r²SCAN+rVV10 on rev-vdW-DF2 geometries predicts that an ordered monolayer of the thiol C12H10S (R-SH → RS* + ½ H2, R = biphenyl-4-yl) on bare Al(111) (4.15 molecules per nm², 2 per cell) (remark: this kind of calculation missed its lab check; such changes were mostly too negative; a thicker slab binds a little more weakly) has a work function shift relative to the uncoated surface of -0.80 eV.
optB88-vdW on rev-vdW-DF2 geometries predicts that an ordered monolayer of the phosphonic acid C12H11O3P (R-PO(OH)2 → RPO3H* + H*, R = biphenyl-4-yl, H* on a surface anion) on bare GaN(10-10) (2.43 molecules per nm², 2 per cell) (remark: this kind of calculation missed its lab check; such changes were mostly too negative; protons moved, so the layer isn't quite the equation's product) has a work function change upon coating (vacuum level shift, no band bending) of 1.12 eV.
optB88-vdW on rev-vdW-DF2 geometries gives an ordered monolayer of the alkene C8H8 (Si-H* + R-CH=CH2 → Si-CH2CH2R*, R = phenyl) on Si(110), with one H on each top Si atom (3.19 molecules per nm², 2 per cell) (remark: this kind of calculation missed its lab check; such changes were mostly too negative) a work function change upon coating (vacuum level shift, no band bending) of -0.27 eV.
r²SCAN+rVV10 on rev-vdW-DF2 geometries predicts that an ordered monolayer of the sulfonic acid C4H10O3S (R-SO3H → RSO3* + H*, R = butyl, H* on a surface anion) on clean (10-10) facet of AlN (molecular coverage 3.24 nm⁻², 1 per periodic cell) (remark: this kind of calculation missed its lab check; such changes were mostly too negative) has a work function change upon coating (vacuum level shift, no band bending) of -0.68 eV.
rev-vdW-DF2 predicts that an ordered monolayer of the phosphonic acid C11H25O4P (R-PO(OH)2 → RPO3H* + ½ H2, R = 11-hydroxyundecyl) on bare Ta(110) surface (molecular coverage 5.21 nm⁻², 2 per periodic cell) (remark: this kind of calculation missed its lab check; such changes were mostly too negative) has a work function shift relative to the uncoated surface of -1.87 eV.
rev-vdW-DF2 gives an ordered monolayer of the aminosilane C22H49NSi (O-H* + R-SiMe2(NMe2) → O-SiMe2R* + HNMe2, R = octadecyl) on hydroxylated wurtzite ZnO(0001), with 5.6 bridging OH per nm² (molecular coverage 2.77 nm⁻², 1 per periodic cell) (remark: this kind of calculation missed its lab check; the polar slab has an unscreened field; such changes were mostly too negative) a work function change upon coating (vacuum level shift, no band bending) of 0.76 eV.
rev-vdW-DF2 gives an ordered monolayer of the carboxylic acid C12H24O3 (R-COOH → RCOO* + ½ H2, R = 11-hydroxyundecyl) on bare W(110) surface (molecular coverage 4.04 nm⁻², 2 per periodic cell) (remark: this kind of calculation missed its lab check; such changes were mostly too negative; a carboxylate has bent over, and binds through its carbon too) a work function shift relative to the uncoated surface of -2.02 eV.
rev-vdW-DF2 gives an ordered monolayer of the thiol C6H6S (R-SH → RS* + H*, R = phenyl, H* on a surface anion) on adsorbate-free hexagonal-phase La2O3(0001) (molecular coverage 4.99 nm⁻², 2 per periodic cell) (remark: this kind of calculation missed its lab check; such changes were mostly too negative; includes a rearrangement of the surface) a work function change upon coating (vacuum level shift, no band bending) of 0.08 eV.
BEEF-vdW on rev-vdW-DF2 geometries gives an ordered monolayer of the sulfonic acid C6H6O3S (R-SO3H → RSO3* + ½ H2, R = phenyl) on bare Rh(111) (4.02 molecules per nm², 2 per cell) (remark: this kind of calculation missed its lab check; such changes were mostly too negative) a work function shift relative to the uncoated surface of -2.44 eV.
BEEF-vdW on rev-vdW-DF2 geometries gives an ordered monolayer of the carboxylic acid C12H24O3 (R-COOH → RCOO* + ½ H2, R = 11-hydroxyundecyl) on bare Ni(111) surface (molecular coverage 5.5 nm⁻², 2 per periodic cell) (remark: this kind of calculation missed its lab check; such changes were mostly too negative) a work function shift relative to the uncoated surface of -1.46 eV.
optB88-vdW on rev-vdW-DF2 geometries predicts that an ordered monolayer of the carboxylic acid C5H10O2 (R-COOH → RCOO* + ½ H2, R = butyl) on bare Ti(0001) (4.49 molecules per nm², 1 per cell) (remark: this kind of calculation missed its lab check; r2SCAN+rVV10's magnetism here may be an artefact; such changes were mostly too negative; noisy by about 0.05 eV; a carboxylate has bent over, and binds through its carbon too; without spin, though the layer may be magnetic) has a work function shift relative to the uncoated surface of -1.38 eV.
rev-vdW-DF2 predicts that an ordered monolayer of the thiol C6H6S (R-SH → RS* + ½ H2, R = phenyl) on bare Ir(111) surface (molecular coverage 4.49 nm⁻², 2 per periodic cell) (remark: this kind of calculation missed its lab check; such changes were mostly too negative) has a work function shift relative to the uncoated surface of -2.07 eV.